Calculated properties

Task: estimate the r²SCAN+rVV10 result for O3 on fluorinated wurtzite ZnO(10-10) with 11.9 F/nm² (coverage 0.75 per nm², intact) (remark: not checked against measurements; the surface is metastable, as it has a lower form).
Answer: Ead (negative values indicate attraction to the surface) -0.62 eV

Q: What does HISS give for As on the O site (AsO) in monoclinic hafnia in P21/c, no. 14 (on the O site with 3 Hf neighbours at a mean 2.08 Å, net spin 0 μB at charge +1 and 1 μB at charge 0) (remark: it has rearranged away from the named sites; a lower electronic state was found; one charge is never the lowest (negative U); the host also self-traps holes; such barriers missed their lab check, and real ones can be far lower)?
A: The classical thermal barrier for hole capture from the 1D configuration-coordinate model, starting charge state 0 is 2.43 eV and the Marcus activation energy for hole capture by the defect in charge state 0 is 0.71 eV.

Q: What does r²SCAN+rVV10 on rescaled rev-vdW-DF2 geometries give for substitutional Zn at a site 0.7 Å below the Ru(10-10) surface (remark: the same calculation in rev-vdW-DF2 missed its lab check on pure metals)?
A: The reaction energy ΔE for host + Zn(s) → Zn-substituted host + Ru(s) is -0.54 eV and the ΔE_seg (this site minus the equivalent site at 4.6 Å depth) is -0.97 eV.

Task: estimate the HSE06 result for Pt on the Ga site (PtGa) in IGZO (InGaZnO4) in P2/m, no. 10 (with its cations ordered, in its lowest form at each charge) (remark: not checked against measurements).
Answer: relaxation volume ΔV_rel of the +1 charge state, Fermi energy at the valence band edge 7.3 Å^3, charge-state +1 relaxation volume, Fermi level pinned to the conduction band edge 11.0 Å^3, sensitivity of the defect formation energy to biaxial tensile strain in the (001) plane, charge state +1, electron chemical potential at the VBM -23 meV/% and slope of defect formation energy vs. tensile strain, uniaxial stress along [100], charge +1, Fermi level at the valence band edge 56 meV/%